Simulation summary

Ca-La-Ni compound CaLa$_2$Ni$_2$ [P2/m] by HSEsol => density of states within about 0.4 eV of the Fermi energy 0.678 states/eV per atom
La2PbSnO6 [R-3] by PET-OMAD-S (machine-learned potential) => G$_{VRH}$ 31.12 GPa, E$_{Hill}$ 84.03 GPa, C$_{11}$ 169.1 GPa, C$_{12}$ 101.2 GPa, C$_{13}$ 59.01 GPa, C$_{33}$ 107.4 GPa
tantalum germanide Ta$_5$Ge [P2/m] by DFT (r2SCAN) => atomic volume 17.5 Å3/atom
K$_2$Al$_2$SeS$_3$ [P1] by WC => atomic volume 30.9 Å3/atom